DFT results

1. ScMo5 (C2/m): HISS atomic volume 16.0 Å3/atom
2. TiTa3CN3 (P3m1, no. 156): MACE-MPA-0 (machine-learned potential) atomic volume 10.6 Å3/atom
3. ordered Ta0.5Nb0.5Mo (Pmmm, no. 47), under biaxial strain of -3% in the (010) plane: GGA-PBEsol atomic volume 15.8 Å3/atom
4. Ru4FeAl3 (P4/mmm), -0.75% uniaxial strain along [001]: PET-OMat-S (machine-learned potential) atomic volume 13.3 Å3/atom
5. Sc4AgNi2Cd (R-3m, no. 166): HSE atomic volume 18.4 Å3/atom
6. Au2InSb (P21/m, no. 11), P21/m configuration, 40% heteroatomic pairs: r²SCAN atomic volume 22.0 Å3/atom
7. SiH4 (I-43m, no. 217), under biaxial strain of -2.4% in the (111) plane: DFT-LDA atomic volume 10.2 Å3/atom
8. MgZnNa4Si2Se8 (Amm2, no. 38), at 1 GPa: MACE-MPA-0 (machine-learned potential) atomic volume 26.9 Å3/atom